Simulation summary

At the ωB97X-D3(BJ) level, gaseous Ti(CF3)4 (name: tetrakis(trifluoromethyl)titanium) shows a centre-to-ligand Ti–C distance of 2.116 angstrom, a smallest angle subtended at titanium by two bonded carbon atoms of 109 degrees and a maximum C–Ti–C valence angle of 110 degrees.

According to r2SCAN+rVV10, a vacuum-separated ZrO2 (101) slab containing 6 cation planes and constructed from the tetragonal structure (space group P42/nmc) (indexed on a 3.6 × 3.6 × 5.2 Å cell, bare, doped with 1 N for O and 1 F for O per 45 Å² cell, dopants in the second cation layer) (remark: not checked against measurements) has a mean number of cations bound to F of 3, an average bond length around fluorine of 2.240 angstrom, a mean QTAIM charge of F of -0.82 e, a mean number of cations bound to N of 4, an average bond length around nitrogen of 2.110 angstrom and a mean QTAIM charge of N of -1.66 e.